We ran LDA on CSiGe2 (P-4m2) and found that its volume is 16.0 Å³/atom.